{"formula": "C3Hf2NNbSc", "sg": "Pmma, #51", "xc": "the RPA on the rivals' mixture (on r2SCAN's orbitals)", "energy above the mixture of competing phases (RPA) [meV atom⁻¹]": 42}
{"formula": "YZr2VO8", "sg": "I-42m", "xc": "the RPA on the rivals' mixture (on r2SCAN's orbitals)", "energy above the mixture of competing phases (RPA) [meV atom⁻¹]": 61}
{"formula": "Ta3Nb4N8", "sg": "P-6m2", "xc": "the RPA on the rivals' mixture (on r2SCAN's orbitals)", "energy above the mixture of competing phases (RPA) [meV atom⁻¹]": 115}
{"formula": "WCoB", "sg": "Pnma", "xc": "the RPA on the rivals' mixture (on r2SCAN's orbitals)", "energy above the mixture of competing phases (RPA) [meV atom⁻¹]": -33}
{"formula": "β-C2O4Zn", "xc": "the RPA on the rivals' mixture (on r2SCAN's orbitals)", "energy above the mixture of competing phases (RPA) [meV atom⁻¹]": 81}
{"formula": "CuH3MgO3", "sg": "P212121, #19", "xc": "the RPA on the rivals' mixture (on r2SCAN's orbitals)", "energy above the mixture of competing phases (RPA) [meV atom⁻¹]": 36}
{"formula": "BFHO4V", "sg": "P-1, #2", "xc": "the RPA on the rivals' mixture (on r2SCAN's orbitals)", "energy above the mixture of competing phases (RPA) [meV atom⁻¹]": 84}
{"formula": "tantalum gold carbide Ta3Au2C2", "sg": "R-3m, #166", "xc": "the RPA on the rivals' mixture (on r2SCAN's orbitals)", "energy above the mixture of competing phases (RPA) [meV atom⁻¹]": 27}